Computed values

crystal  system  theory  remark  result
amorphous 1:4:1 indium-gallium-zinc oxide  Ga atom (bonded to 5 O; 3.21 Å from the defect) at an O vacancy holding two H (charge +2; as one H on metal and a hydroxyl; the missing O was bonded to 1 In, 1 Ga and 1 Zn; nearest metals Ga at 2.1 Å, Zn at 2.2 Å, In at 2.7 Å, Ga at 2.8 Å and Zn at 3.1 Å)  HSE06 on r²SCAN geometries  such values missed their lab check; a learned potential made the glass  ⁷¹Ga quadrupole coupling constant (C_Q) 21.2 MHz
amorphous Ga-Zn mixed oxide with a molar Ga-to-Zn ratio of 1:2  Ga atom (neighbours O at 1.76, 1.77 and 1.79 Å; nearest metal Zn at 2.84 Å; 2.59 Å from the defect) at an O vacancy (charge +2; the missing O was bonded to 1 Ga and 2 Zn; nearest metals Zn at 1.7 Å, Ga at 2.6 Å, Zn at 3.1 Å, Zn at 3.2 Å and Ga at 3.3 Å)  LAK on r²SCAN geometries  such values missed their lab check; a learned potential made the glass  ⁷¹Ga quadrupole coupling constant (C_Q) 63.6 MHz; electric-field-gradient (EFG) asymmetry η 0.19